{"formula": "FrCdCl3", "sg": "Pm-3m", "xc": "r²SCAN+rVV10", "energy above hull [meV/atom]": 0.0, "density [g/cm³]": 5.09, "formation energy with spin-orbit coupling [eV/atom]": -1.837}
{"formula": "LaMg2Ag3", "sg": "P4/mmm", "xc": "DFT (r2SCAN)", "electrons per atom (filled shells, La 5d)": 2.5, "band centre from the Fermi level (filled shells, La 5d) [eV]": -1.56, "electrons per atom (filled shells, La 4f)": 0.2, "band centre from the Fermi level (filled shells, La 4f) [eV]": -1.30, "electrons per atom (filled shells, Ag 4d)": 9.8, "band centre from the Fermi level (filled shells, Ag 4d) [eV]": -5.20}
{"formula": "Y2AuIn", "sg": "P4/mmm", "xc": "DFT (r2SCAN)", "states at Fermi level with spin-orbit coupling [per eV per atom]": 0.56}
{"formula": "Ni5Pt4", "sg": "C2/m", "xc": "DFT (r2SCAN)", "sizes of spin moments (with spin-orbit coupling, Ni) [μB]": 0.90, "sizes of spin moments (with spin-orbit coupling, Pt) [μB]": 0.38, "net spin moment (with spin-orbit coupling) [μB per formula unit]": 5.63}
{"formula": "ScTi4Se8", "sg": "C2", "xc": "hybrid DFT (HSE06)", "calculated band gap [eV]": 0.76}
{"formula": "CrRh2", "sg": "P6_3/mmc", "xc": "DFT (r2SCAN)", "unscreened plasma energy of free electrons [eV]": 6.01, "lowest plasmon [eV]": 9.27, "plasmonic quality −ε1/ε2 at 633 nm": 0.31, "sunlight absorbed by an opaque piece [%]": 28, "daylight through a 10 nm film [%]": 11, "mean interband ε2 from 800 to 2500 nm": 62}
{"formula": "LaOsGeSi", "sg": "P2_1/m", "xc": "DFT (r2SCAN)", "states at Fermi level with spin-orbit coupling [per eV per atom]": 0.38}
{"formula": "RbTl2In3Br6", "sg": "C2/m", "xc": "r²SCAN+rVV10", "electron density of states mass [m_e]": 0.78, "effective density of conduction states at 300 K [per cm³]": 1.7e+19, "distance to the next conduction band [eV]": 0.19, "hole mass [m_e]": 0.60, "hole density of states mass [m_e]": 1.4, "effective density of valence states at 300 K [per cm³]": 4.3e+19}
{"formula": "KCuFe(PO4)2", "sg": "P21/c", "xc": "r²SCAN+U", "energy above hull [meV/atom]": 0.0, "density [g/cm³]": 3.57}
{"formula": "SrCaPt", "sg": "Pnma", "xc": "DFT (r2SCAN)", "formation energy [eV per atom]": -0.78}
{"formula": "Na5PaS5", "sg": "C2/m", "xc": "DFT (r2SCAN)", "nearest neighbours (Pa–S) [Å]": 2.63, "nearest neighbours (Na–S) [Å]": 2.70}
{"formula": "KAlVCl6", "sg": "P-31c", "xc": "r²SCAN+U+rVV10", "nearest neighbours (Al–Cl) [Å]": 2.33, "nearest neighbours (V–Cl) [Å]": 2.48, "nearest neighbours (K–Cl) [Å]": 3.07}
{"formula": "C8H7N3S2", "sg": "P212121", "xc": "r²SCAN with spin–orbit coupling", "r2SCAN gap with the coupling [eV]": 2.25}
{"formula": "ScMn6Sn2Ge4", "sg": "P6/mmm", "xc": "DFT (r2SCAN)", "electrons per atom (filled shells, Sc 3d)": 2.0, "band centre from the Fermi level (filled shells, Sc 3d) [eV]": -2.11, "electrons per atom (filled shells, Mn 3d)": 5.9, "band centre from the Fermi level (filled shells, Mn 3d) [eV]": -2.13, "electrons per atom (filled shells, Sn 5s)": 1.4, "band centre from the Fermi level (filled shells, Sn 5s) [eV]": -7.84}
{"formula": "Pd6CuAl2", "sg": "P4_2/mnm", "xc": "DFT (r2SCAN)", "permittivity at 633 nm (ε1)": -7.4, "permittivity at 633 nm (ε2)": 17}
{"formula": "Rb3Nd2PmS6", "sg": "C2/m", "xc": "r²SCAN+rVV10", "distance to the next valence band [eV]": 0.00}
{"formula": "Sr3Mn2TiO9", "sg": "P-3m1", "xc": "r²SCAN+U", "energy above hull [meV/atom]": 11, "density [g/cm³]": 5.55}
{"formula": "ZrPd2Si2", "sg": "Cmc2_1", "xc": "DFT (r2SCAN)", "formation energy [eV per atom]": -0.81}
{"formula": "Y8GeSe3S3", "sg": "R-3m", "xc": "DFT (r2SCAN)", "field gradient Vzz (Ge) [×10²¹ V/m²]": -0.11, "field gradient's asymmetry (Ge)": 0.00, "quadrupole coupling size (Ge) [MHz]": 0.535, "highest NQR line (Ge) [MHz]": 0.089, "field gradient Vzz (Se) [×10²¹ V/m²]": -3.78, "field gradient's asymmetry (Se)": 0.38}
{"formula": "ordered Hf0.1875Zr0.8125", "sg": "Amm2", "xc": "DFT (r2SCAN)", "mean Bader charge (Hf) [e]": -0.44, "mean Bader charge (Zr) [e]": 0.10}
{"formula": "Ta6Mo5Pt", "sg": "Immm", "xc": "DFT (r2SCAN)", "states at the Fermi level per eV per atom of its element (Ta 5d)": 0.27, "states at the Fermi level per eV per atom of its element (Mo 4d)": 0.53, "states at the Fermi level per eV per atom of its element (Pt 5d)": 0.23}
{"formula": "La2MnIr3", "sg": "R-3m", "xc": "r²SCAN with spin–orbit coupling", "magnetic anisotropy constant [MJ/m³]": 1.44, "magnetic anisotropy energy [meV per magnetic atom]": 1.0}
{"formula": "C4H8N10O2", "sg": "P-1", "xc": "r²SCAN+rVV10", "electron density of states mass [m_e]": 5.8, "effective density of conduction states at 300 K [per cm³]": 3.5e+20, "distance to the next conduction band [eV]": 0.19, "hole mass [m_e]": 49, "hole density of states mass [m_e]": 15, "effective density of valence states at 300 K [per cm³]": 1.5e+21}
{"formula": "Co2TaAl", "sg": "Fm-3m", "xc": "DFT (r2SCAN)", "states at Fermi level with spin-orbit coupling [per eV per atom]": 0.20, "cohesive energy with spin-orbit coupling [eV/atom]": 5.59}